Calculated properties

| Formula | Symmetry | Method | Longitudinal speed of sound in a polycrystal [km/s] | Transverse speed of sound in a polycrystal [km/s] | Elastic Debye temperature [K] |
|---|---|---|---|---|---|
| RuB | Immm, #71 | PBEsol | 7.559 | 4.151 | 637.0 |
| AlRuTi | Cmcm, #63 | PBEsol | 6.461 | 3.372 | 456.0 |
| NbOsBi | F-43m | PBEsol | 4.395 | 2.064 | 252.1 |
| GaAl3Ru4 | Im-3m, #229 | LDA | 6.630 | 3.611 | 510.6 |
| TaCuAl | Imma | PBEsol | 5.637 | 3.295 | 449.7 |
| Ga4Ir3Ru | Im-3m, #229 | r2SCAN | 5.117 | 2.621 | 365.0 |
| HgPd7 | Fm-3m, #225 | GFN1-xTB (tight binding) | 3.444 | 1.204 | 162.5 |
| InGa2B2P5 | Cm, #8 | r2SCAN | 6.860 | 4.125 | 524.5 |